Calculated properties

[r²SCAN-D4/SMD//B3LYP-D4] oxidation of the Si–C bond in low-k OSG (modeled as a Si(OH)2F-CH3 cluster) by H2SO5 in water, 3 further explicit waters, etchant at 1 mol/L, its parts already together, multistep oxidation (remark: this method missed its lab check; in ωB97M-V/SMD it lies below a neighboring minimum, so is no barrier from that side): ΔG_TS1 vs. isolated reactants (Si–O bond making plus 2 H transfers, T = 25 °C) = 48.1 kJ mol⁻¹
[r²SCAN] an extra Rh atom in amorphous Si2N2O, charge +3, mean over cells' lowest sites (remark: a learned potential made the glass; the guest binds to a flaw of the glass in some cells): Bader charge of Rh = 0.94 e, total magnetization = 0.7 Bohr magnetons
[rev-vdW-DF2] N2(ads) on Ti5Si3(0001) with Si/Ti termination (remark: this method missed its lab check; the program warned about an electronic state): chemisorption or physisorption energy (negative if bound) = -2.48 eV, formation energy w.r.t. NH3(g) + H2(g) = -0.80 eV
[RPBE//rev-vdW-DF2] reaction Al(CH3)2* + RuF5* → Al(CH3)2F* + RuF4* on the Al/Ru-terminated RuAl(110) surface (remark: this method puts whole depositions too far uphill): ΔE_rxn (species adsorbed separately) = -1.47 eV